Calculated properties

SiHCl3 adsorbed on bare β-Si3N4(0001), coverage 0.67 per nm², intact
functional: r²SCAN+rVV10
remark: the surface is metastable, as it has a lower form; at best metastable, as a reacted form is lower in r2SCAN+rVV10
E$_{def}$(surface): 1.26 eV
deformation energy of the adsorbate: 3.37 eV
adsorbate-slab interaction energy, excluding deformation energies: -7.87 eV
ΔE$_c$,nl on adsorption (nonlocal dispersion term): -0.48 eV
ΔZPE of adsorption: 0.04 eV
ω$_{max}$ of the adsorbate (harmonic): 2261 1/cm

NaCl-type GaN with 12.5% Li and 12.5% Ta substitution on the cation sublattice, 0 GPa, Ga$_{36}$Li$_6$Ta$_6$N$_{48}$ quasirandom supercell, single configuration
functional: HSE06 on r²SCAN+rVV10 geometries
remark: the same calculation in r2SCAN+rVV10 missed its lab check
ΔE relative to wurtzite: 422.0 meV per formula unit

MgO (magnesia), defect pair of boron at the magnesium position and gallium at the magnesium position, charge 0, Cs symmetry, local vibrational mode: the 2nd highest of 3
functional: r2SCAN
remark: its lab check passed, but had no case like this
isotopic shift Δν in the harmonic approximation (¹⁰B relative to ¹¹B at the B atom of the defect): 29.4 1/cm

bare monoclinic HfO2(-111), surface O atom (bonded to 2 Hf, and to Mg of the adsorbate; level with the adsorbate-free surface's top heavy atom) beside intact adsorbed MgCp2, coverage 0.76 per nm²
functional: r²SCAN+rVV10
remark: partly dissociated, with a bond stretched by over 18%
shortest O–Hf bond length: 2.05 Å
maximum O–Hf bond length: 2.07 Å
substrate–adsorbate bond distance d(O–Mg): 1.92 Å

amorphous indium zinc oxide with an atomic In:Zn ratio of 1:2, Zn atom (bonded to 5 O; to 4 O without the defect; 3.92 Å from the defect) at interstitial H (charge -1; as H on metal; nearest metals Zn at 1.6 Å, In at 1.8 Å, Zn at 2.4 Å, Zn at 2.9 Å and Zn at 3.1 Å)
functional: r2SCAN
remark: such values missed their lab check; a learned potential made the glass; usually not the lowest form at this charge; the sign means little, as η is near 1
⁶⁷Zn quadrupolar coupling constant C_Q: -23.8 MHz
EFG tensor asymmetry: 0.94

cubic scandium(III) oxide, scandium vacancy, Sc site in a shell of 6 O, mean radius 2.12 Å, charge states 0 and -1 with net moments of 1 μB and 0 μB respectively
functional: HSE06
remark: one charge is never the lowest (negative U); from an extrapolated curve; such barriers missed their lab check, and real ones can be far lower
classical barrier to hole trapping by the defect in charge state -1, from configuration-coordinate curves: 0.07 eV

aqueous Si-Si bond oxidation reaction SiHF$_2$-SiH$_3$ + H$_2$SO$_5$ (cluster model of silicon), stepwise oxidation mechanism, with 3 additional explicit waters, etchant as a preformed complex at 1 M
functional: ωB97M-V/SMD//B3LYP-D4
remark: this method missed its lab check; the change with temperature is unreliable
maximum Gibbs energy rise from the reactants or any minimum to a later transition state at 80 °C: 80.3 kJ/mol
log10 k (Eyring, per bond, k in s⁻¹, 80 °C, 1 M preassociated etchant): 1.0
maximum Gibbs energy rise from the reactants or any minimum to a later transition state at 130 °C: 89.8 kJ/mol
log10 k (Eyring, per bond, k in s⁻¹, 130 °C, 1 M preassociated etchant): 1.3

the aqueous oxidation of the Si-C bond of Si(OH)2F-CH3 (a cluster model of a low-k organosilicate) by peracetic acid, 3 further explicit waters, etchant at 1 mol/L, multistep oxidation
functional: ωB97M-V/SMD//B3LYP-D4
remark: this method missed its lab check; in ωB97M-V/SMD it lies below a neighboring minimum, so is no barrier from that side
ΔG‡(TS1) vs. separated reactants (Si–O formation + H transfer, 25 °C): 61.2 kJ/mol

aqueous cleavage of the Al-O bond of [AlF2(H2O)3-OH2]⁺ by water, microsolvated by 3 additional waters, water exchange in pure water
functional: DLPNO-CCSD(T)/CBS//B3LYP-D4 plus ωB97M-V/SMD solvation
remark: this method missed its lab check; ωB97M-V's barriers on metals are below measured ones
maximum Gibbs energy rise from the reactants or any minimum to a later transition state at 25 °C: 37.0 kJ/mol
log10 of the Eyring rate constant per bond (s⁻¹) in pure water at 25 °C: 6.3

amorphous In-Ga-Zn oxide (In:Ga:Zn = 1:3:6), Zn atom (bonded to 4 O; 2.39 Å from the defect) at interstitial H (charge +1; as a hydroxyl; nearest metals Zn at 2.4 Å, Zn at 2.4 Å, Zn at 2.6 Å, Ga at 2.8 Å and Zn at 2.8 Å)
functional: r2SCAN
remark: such values missed their lab check; a learned potential made the glass; includes a lasting rearrangement of the glass
⁶⁷Zn quadrupolar coupling constant C_Q: -28.1 MHz
EFG tensor asymmetry: 0.50

amorphous indium gallium oxide with an atomic In:Ga ratio of 3:1, Ga atom (bonded to 4 O; 2.95 Å from the defect) at an O vacancy (charge +2; the missing O was bonded to 3 In; nearest metals In at 2.4 Å, In at 2.6 Å, In at 2.8 Å, In at 2.8 Å and Ga at 2.9 Å)
functional: r2SCAN
remark: such values missed their lab check; a learned potential made the glass
⁷¹Ga C_Q: 8.0 MHz
EFG tensor asymmetry: 0.65

cleavage of SiH$_2$Cl$_2$* into SiH$_2$Cl* and Cl* on NiSi(111) with Ni/Si termination and 6.9 preadsorbed Cl per nm², A = 1.16 nm²
functional: optB88-vdW//rev-vdW-DF2
remark: not checked against measurements; the layer rearranges into a higher form than its reference, and a lower one may exist
energy change of the surface reaction, each species adsorbed on its own: 0.24 eV

a single Sn adatom on Si(100)-(2×1), with one H on each dimer atom
functional: r²SCAN+rVV10
remark: this method missed its lab check on barriers; the search for paths was incomplete; a lower route may have been missed; assumes that the spin changes freely along the path
hopping barrier along the easiest diffusion direction: 1.581 eV

the reaction AlH(Me-amd)* → Al(Me-amd)* + H* on Al-terminated Ni2Al3(10-11), Me-amd: N,N'-dimethylacetamidinate
functional: r²SCAN+rVV10//rev-vdW-DF2
remark: the same calculation in rev-vdW-DF2 missed its lab check
activation energy (E$_a$) relative to the adsorbed reactant state: 1.07 eV

shorted capacitor of tetragonal (P42/nmc) ZrO2 (100) between RuAl(110) electrodes, 8 cation planes thick, clamped to the polar phase's lattice, pseudocubic indices, fourfold axis in the plane along the polar phase's long axis, CsCl-type RuAl strained to fit the film, abrupt single-domain model
functional: HSE06 band edges on the r²SCAN+rVV10 line-up
remark: this method missed its lab check
n-type Schottky barrier height Φ$_{Bn}$ (mean of the two interfaces): 1.56 eV
p-type SBH (average of both contacts): 4.19 eV

the reactant complex of the gas-phase protolysis ZrCl4 + CH3C(O)OH → Zr(CH3C(O)O)Cl3 + HCl, singlet
functional: PBE0-D3(BJ)//ωB97X-D3(BJ)
remark: not checked against measurements
relative enthalpy ΔH at 298 K (isolated reactants taken as zero): -83.0 kJ/mol

the aqueous cleavage of the Ge-Ge bond of Ge(GeH3)3-GeH3 (a cluster model of germanium) by HF with H3O⁺, 3 further explicit waters, etchant at 1 mol/L, its parts already together, dissociative path
functional: LC-ωPBE-D3(BJ)/SMD//B3LYP-D4
remark: this method missed its lab check
ΔG$_{RC}$ relative to isolated reactants (T = 25 °C): 27.0 kJ/mol
Gibbs energy of the first transition state relative to the separated reactants (Ge-Ge breaks and 2 H transfers, 25 °C): 174.5 kJ/mol
ΔG(intermediate) vs. separated reactants (bond broken, site left vacant, 25 °C): 129.2 kJ/mol
TS2 free energy at 25 °C referenced to infinitely separated reactants (Ge-F bond forming, 2 H transfers): 131.6 kJ/mol
relative Gibbs energy of the post-reaction complex (25 °C, separated reactants as zero): 43.2 kJ/mol

monoclinic zirconium oxide, selenium at the oxygen position, O site surrounded by 4 Zr atoms averaging 2.21 Å away, m$_{tot}$(q = +6) = 0 μB, m$_{tot}$(q = +5) = 1 μB, q = +6 not in its ground-state configuration
functional: DD-r²SCAN
remark: it has rearranged away from the named sites; one charge is never the lowest (negative U); an unsure charge correction; the carrier changes its orbital on the way; one vibration describes it poorly; the host also self-traps holes; such barriers missed their lab check, and real ones can be far lower
classical barrier to hole trapping by the defect in charge state +5, from configuration-coordinate curves: 0.25 eV
ΔE$_b$ for h⁺ capture (Marcus), initial charge state +5: 0.19 eV

amorphous gallium zinc oxide with an atomic Ga:Zn ratio of 1:1, O atom (bonded to 2 Ga and 1 Zn; 3.16 Å from the defect) at an O vacancy holding two H (charge +2; as one H on metal and a hydroxyl; the missing O was bonded to 2 Ga and 1 Zn; nearest metals Ga at 1.9 Å, Ga at 1.9 Å, Ga at 3.5 Å, Zn at 3.8 Å and Ga at 3.8 Å)
functional: HSE06 on r²SCAN geometries
remark: such values missed their lab check; a learned potential made the glass; includes a lasting rearrangement of the glass
¹⁷O quadrupolar coupling constant C_Q: 6.70 MHz

a shorted capacitor of polar (Pca21) ZrO2 (111) between Ru(0001) electrodes, 6 cation planes thick, hcp Ru strained to fit the film, abrupt single-domain model, polarization counted from cubic fluorite, with 1 O added for each outermost cation at its top interface, polarized away from the top interface
functional: r²SCAN+rVV10
remark: not checked against measurements
normal component of the electric field within the film (negative if directed against the polarisation): -3.8 MV/cm

ferroelectric Pca2_1 ZrO$_2$(001) film sandwiched between W(110) electrodes under short-circuit conditions, 8 cation planes thick, bcc W strained to fit the film, abrupt single-domain model, polarization counted from cubic fluorite, with 1 O added for each outermost cation at its top interface, polarized toward the top interface
functional: TASK on r²SCAN+rVV10 geometries
remark: the same calculation in HSE06 missed its lab check
electron injection barrier at the electrode from which the polarization points away: 1.81 eV
electron SBH at the interface on the head side of the polarization vector: 1.60 eV
Φ$_p$ (P pointing away from the interface): 3.31 eV
hole barrier height for polarization directed toward the interface: 3.52 eV

reaction Ru(C2H5)Cp(CO)2* → RuCp(CO)2* + C2H5* on Ru(10-15) precovered with 1.8 (Cp) per nm², A = 1.69 nm²
functional: harmonic transition-state theory on optB88-vdW//rev-vdW-DF2
remark: the same calculation in rev-vdW-DF2 missed its lab check on clean surfaces' barriers; the barrier may be far too high, as the path may not begin at the reactant's lowest pose; may be too fast, as any rise to the separated fragments isn't counted
log10(k$_f$/s⁻¹) at 200 °C: 1.9
log10(k$_f$/s⁻¹) at 300 °C: 3.8
log10(k$_f$/s⁻¹) at 400 °C: 5.2
log10(s$_r$) at 300 °C, with s$_r$ the reactive sticking coefficient without blocking by the layer: 0.0

Ru(EtCp)2 adsorbed on bare GaN(10-10), coverage 0.55 × 10¹⁴ cm⁻², molecular state
functional: r²SCAN+rVV10
remark: partly dissociated, with a bond stretched by over 18%
E$_{def}$(surface): 1.37 eV
deformation energy of the adsorbate: 3.88 eV
adsorbate-slab interaction energy, excluding deformation energies: -7.25 eV
ΔE$_c$,nl on adsorption (nonlocal dispersion term): -0.86 eV

third intermediate in the aqueous cleavage of the Si-P bond of SiH2(OH)-PH2 (a cluster model of phosphorus-doped silicon) by HF with H3O⁺, 3 further explicit waters, etchant at 1 mol/L, its parts already together, associative path; at this point: adduct
functional: B3LYP-D4/C-PCM
Si–P distance to the leaving group: 2.639 Å
interatomic distance between Si and F in the new bond: 1.686 Å
angle θ between the newly formed bond and the bond to the leaving group (LG): 88 degrees